Computed values

r2SCAN+rVV10//rev-vdW-DF2 predicts that the reaction Ru(CH3NC(CH3)NCH2)* → Ru* + CH3NC(CH3)NCH2* on Ru(0001) (remark: the same calculation in rev-vdW-DF2 missed its lab check) has an intrinsic activation energy of the surface step, from the adsorbed reactant of 0.53 eV.
optB88-vdW//rev-vdW-DF2 gives *CF2O → *CFO + *F over Co(0001) (remark: the same calculation in rev-vdW-DF2 missed its lab check) an intrinsic activation energy of the surface step, from the adsorbed reactant of 0.05 eV and an E_TS relative to the gas-phase reactant of -0.51 eV.
rev-vdW-DF2 predicts that the surface reaction Al(N(CH3)2)[MeC(NMe)2]* → Al(N(CH3)2)* + MeC(NMe)2* on NiAl(110) terminated by Al and Ni (Me-amd: N,N'-dimethylacetamidinate) (remark: this method missed its lab check; the saddle has no imaginary mode on a rigid slab; DFT didn't follow the whole path) has an intrinsic activation energy of the surface step, from the adsorbed reactant of 1.01 eV.
rev-vdW-DF2 predicts that the reaction Ta(CH3CH(CH2)CH3)(CH3)3Cl* → Ta(CH3)3Cl* + CH3CH(CH2)CH3* on Al-terminated Al3Ta(110) (remark: this method missed its lab check) has an intrinsic activation energy of the surface step, from the adsorbed reactant of 0.43 eV.
RPBE//rev-vdW-DF2 predicts that the reaction CH3CH(CH3)O(a) → CH3CHCH3(a) + O(a) on Al-terminated γ-TiAl(110) has an intrinsic activation energy of the surface step, from the adsorbed reactant of 1.09 eV.
rev-vdW-DF2 gives hydrogen transfer from adsorbed CH2 to the Si-terminated (10-11) surface of hexagonal MoSi2 to form adsorbed CH (remark: this method missed its lab check) an intrinsic activation energy of the surface step, from the adsorbed reactant of 0.81 eV.
r2SCAN+rVV10//rev-vdW-DF2 predicts that CH3NH_ads → CH2NH_ads + H_ads on silicon-terminated Mo3Si(110) (remark: the same calculation in rev-vdW-DF2 missed its lab check) has an intrinsic activation energy of the surface step, from the adsorbed reactant of 1.12 eV.
r2SCAN+rVV10//rev-vdW-DF2 gives *CH3NH → *CH3N + *H over Ni(111) (remark: the same calculation in rev-vdW-DF2 missed its lab check) an intrinsic activation energy of the surface step, from the adsorbed reactant of 0.68 eV.
rev-vdW-DF2 gives the reaction HN(CH3)2* → N(CH3)2* + H* on Ni/Si-terminated NiSi(111) (remark: this method missed its lab check) an intrinsic activation energy of the surface step, from the adsorbed reactant of 0.81 eV and an E_TS relative to the gas-phase reactant of -0.74 eV.
optB88-vdW//rev-vdW-DF2 predicts that the reaction TiHBr3* → TiBr3* + H* on Al-terminated Al3Ti(110) (remark: the same calculation in rev-vdW-DF2 missed its lab check) has an intrinsic activation energy of the surface step, from the adsorbed reactant of 0.75 eV.
optB88-vdW//rev-vdW-DF2 predicts that the reaction CH3CH(CH3)OH* → CH3CH(CH2)OH* + H* on W(110) (remark: the same calculation in rev-vdW-DF2 missed its lab check) has an intrinsic activation energy of the surface step, from the adsorbed reactant of 0.77 eV and an E_TS relative to the gas-phase reactant of -0.32 eV.
RPBE//rev-vdW-DF2 gives the dissociation of adsorbed SiCl2N(CH3)2 into adsorbed N(CH3)2 and SiCl2 on the Si-terminated (112) surface of tetragonal WSi2 an intrinsic activation energy of the surface step, from the adsorbed reactant of 0.15 eV.
rev-vdW-DF2 gives the reaction SiH2Cl* → SiH2* + Cl* on Ir(111) (remark: this method missed its lab check; further bonds break past the saddle) an intrinsic activation energy of the surface step, from the adsorbed reactant of 0.35 eV.
RPBE//rev-vdW-DF2 predicts that *CH3CHCHC → *CH2CHCHC + *H over Mo(110) has an intrinsic activation energy of the surface step, from the adsorbed reactant of 0.56 eV.
RPBE//rev-vdW-DF2 predicts that the surface dissociation step CH2NH* + * → CH2N* + H* on Al/Co-terminated CoAl(110) has an intrinsic activation energy of the surface step, from the adsorbed reactant of 0.67 eV and an E_TS relative to the gas-phase reactant of -0.43 eV.
r2SCAN+rVV10//rev-vdW-DF2 predicts that the reaction Ti(N(CH3)2)2(NH2)* → Ti(HN(CH3)2)(N(CH3)2)(NH)* on N/Ti-terminated TiN(100) (remark: the same calculation in rev-vdW-DF2 missed its lab check) has an intrinsic activation energy of the surface step, from the adsorbed reactant of 1.43 eV.